Computed values

a-SiO2 slab with 4.1 surface OH per nm², MoO2Cl2 adsorbed on a full inhibitor layer of pivalic acid (bound by tBuCOOH + OH* → C5H9O2* + H2O; 2.8 per nm²), 1.45 nm² surface unit cell / rev-vdW-DF2//r2SCAN+rVV10 (remark: not checked against measurements; one patch of a glass that a learned potential made; the slab has a lower form) / molecular adsorption energy, E(surface + molecule) − E(surface) − E(molecule) -0.49 eV
clean W(110), HfI4 adsorbed on a full inhibitor layer of 3-hexyne (bound by hexyne → C6H9* + ½ H2; 3.4 per nm²), 1.48 nm² surface unit cell / r2SCAN+rVV10 (remark: not checked against measurements) / molecular adsorption energy, E(surface + molecule) − E(surface) − E(molecule) -0.60 eV
bare TiN(100) surface, HfCl4 adsorbed on a full inhibitor layer of acetylacetone (enol) (bound by Hacac → C5H7O2* + ½ H2; 3.4 per nm²), less one molecule per cell,, 1.78 nm² surface unit cell / optB88-vdW//r2SCAN+rVV10 (remark: not checked against measurements; it binds more strongly between the inhibitors) / molecular adsorption energy, E(surface + molecule) − E(surface) − E(molecule) -0.48 eV
a-TiO2 slab with 4.1 surface OH per nm², MoO2Cl2 adsorbed on a full inhibitor layer of ethanol (bound by EtOH + OH* → C2H5O* + H2O; 4.1 per nm²), less one molecule per cell,, 1.46 nm² surface unit cell / optB88-vdW//r2SCAN+rVV10 (remark: not checked against measurements; one patch of a glass that a learned potential made) / molecular adsorption energy, E(surface + molecule) − E(surface) − E(molecule) -1.41 eV
amorphous Si3N4 film surface with NH2 and NH site densities of 4.3 and 4.3 nm⁻², respectively, triethylaluminium adsorbed, 1.16 nm² surface unit cell / rev-vdW-DF2//r2SCAN+rVV10 (remark: not checked against measurements; one patch of a glass that a learned potential made; the slab has a lower form) / molecular adsorption energy, E(surface + molecule) − E(surface) − E(molecule) -1.62 eV
a-Al2O3 slab with 7.2 surface OH per nm², Mo(CO)6 adsorbed on a full inhibitor layer of (dimethylamino)trimethylsilane (bound by SiMe3(NMe2) + H* → SiC3H9* + C2H7N; 2.7 per nm²), less one molecule per cell,, 1.11 nm² surface unit cell / r2SCAN+rVV10 (remark: not checked against measurements; one patch of a glass that a learned potential made; the slab has a lower form) / molecular adsorption energy, E(surface + molecule) − E(surface) − E(molecule) -0.69 eV
clean Ru(0001), dicarbonyl(cyclopentadienyl)cobalt adsorbed on a full inhibitor layer of aniline (bound by aniline → C6H6N* + ½ H2; 1.9 per nm²), less one molecule per cell,, 1.57 nm² surface unit cell / rev-vdW-DF2//r2SCAN+rVV10 (remark: not checked against measurements) / molecular adsorption energy, E(surface + molecule) − E(surface) − E(molecule) -3.48 eV
clean Cu(111), RuO4 adsorbed on a full inhibitor layer of trichloro(propyl)silane (bound by Si(nPr)Cl3 → SiC3H7Cl2* + Cl*; 2.0 per nm²), less one molecule per cell,, 1.48 nm² surface unit cell / r2SCAN+rVV10 (remark: not checked against measurements) / molecular adsorption energy, E(surface + molecule) − E(surface) − E(molecule) -3.63 eV
a-HfO2 slab with 6.7 surface OH per nm², 3-hexyne adsorbed, 1.19 nm² surface unit cell / optB88-vdW//r2SCAN+rVV10 (remark: not checked against measurements; one patch of a glass that a learned potential made) / molecular adsorption energy, E(surface + molecule) − E(surface) − E(molecule) -1.01 eV
clean Mo(110), H2O adsorbed on a full inhibitor layer of acetic acid (bound by AcOH → C2H3O* + O* + ½ H2; 3.9 per nm²), 1.54 nm² surface unit cell / optB88-vdW//r2SCAN+rVV10 (remark: r2SCAN+rVV10 missed its lab check on layers' densities and losses) / molecular adsorption energy, E(surface + molecule) − E(surface) − E(molecule) -0.49 eV
a-Ta2O5 slab with 4.7 surface OH per nm², bis(ethylcyclopentadienyl)ruthenium adsorbed on a full inhibitor layer of butylphosphonic acid (bound by BuPO3H2 + OH* → PC4H10O3* + H2O; 4.7 per nm²), 1.27 nm² surface unit cell / r2SCAN+rVV10 (remark: not checked against measurements; one patch of a glass that a learned potential made; the slab has a lower form) / molecular adsorption energy, E(surface + molecule) − E(surface) − E(molecule) -0.73 eV